Calculated properties

HfZr2Ag [P4/mmm, No. 123] was studied in PBEsol, where its bulk elastic modulus equals 112 GPa.
Within PBEsol, RbTl4AgO2S [P4/mmm, No. 123] is found to have an electronic density of states near the Fermi level (within about 0.4 eV) of 0.149 states/eV per atom.
the Ge6SiC(11-20) surface [R3m, No. 160] (5.7 Å thick) was studied in rev-vdW-DF2, where its electronic density of states near the Fermi level (within about 0.2 eV) equals 0.288 states/eV per atom.
Within PET-OMat-S (machine-learned potential), TaW2Mo [P4mm, No. 99] is found to have a bulk elastic modulus of 259 GPa.
Within r²SCAN, Au4In4Te3Se5 [P1, No. 1] is found to have an atomic volume of 31.2 Å³ per atom.
A neutral Al vacancy (next to 6 Al and 6 Zr) in HfZr3Al2C2 [P3m1] (32-atom cell, from the pure elements) was studied in HSE06 (remark: doubtful: it includes the strain energy of another functional's geometry), where its formation energy E_f equals 2.87 eV.
LiFeTi2O6 [R3] was studied in PBEsol (remark: not the ground state), where its CBM effective mass equals 3.21 m_0.
Y2CoNi3Si2Ge2 [I2_12_12_1, No. 24] was studied in PBEsol, where its electronic density of states near the Fermi level (within about 0.4 eV) equals 0.545 states/eV per atom, its electron spin polarization in an energy window around EF equals 1.18 %, its largest atomic spin magnetic moment equals 0.429 Bohr magnetons and its excess enthalpy over a mechanical mixture of P-4m2 Y2CoNi3Ge4 and P-4m2 Y2CoNi3Si4 equals 5.073 meV/atom.
Within HSE06, the LaYBi2(11-20) surface [R-3m, No. 166] (11.3 Å thick) (remark: doubtful: it includes the strain energy of another functional's geometry) is found to have a surface energy of 0.99 J m-2.
Co3AlSi5 [C2/c] was studied in HSE06, where its calculated Eg equals 0.00 eV.
Within HSE06, a neutral missing nitrogen atom (v_N) (site 1 of 3) in Sr2CaWN4 [Pmn2_1, No. 31] (32 atoms per supercell) is found to have a calculated largest eigenvalue gap in the neighborhood of the Fermi level of 1.524 eV, a calculated gap between the highest occupied and lowest unoccupied levels of 0.934 eV and a net magnetic moment of the simulation cell (spin only) of 1 Bohr magnetons.
the La2AsTe(10-10) surface [R-3m, No. 166] (11.4 Å thick) was studied in HSE12 (remark: doubtful: it includes the strain energy of another functional's geometry), where its surface energy equals 1.12 J m-2.
Within r²SCAN, a neutral missing sulfur atom (v_S) (site 3 of 3) in Hf4S3Se3Te2 [P1, No. 1] (24 atoms per supercell) is found to have an electronic density of states near the Fermi level (within about 0.4 eV) of 0.303 states/eV per atom.
A neutral missing silver atom (v_Ag) in Pd2AgSn [P4/mmm, No. 123] (32 atoms per supercell) was studied in optB88-vdW, where its electronic density of states near the Fermi level (within about 0.4 eV) equals 0.456 states/eV per atom.
scandium oxychloride (ScOCl) [Pmmn, No. 59] was studied in HSE06+D3, where its calculated lowest direct bandgap equals 6.031 eV.
Within v2-sregTM, gallium replacing aluminum (Ga_Al) in Fe2ZnAl [P4/mmm, No. 123] (site fraction 1/8) is found to have an electronic density of states near the Fermi level (within about 0.4 eV) of 0.602 states/eV per atom, an electron spin polarization in an energy window around EF of -49.03 %, a net magnetic moment of the simulation cell (spin only) of 33.29 Bohr magnetons and a largest atomic spin magnetic moment of 2.172 Bohr magnetons.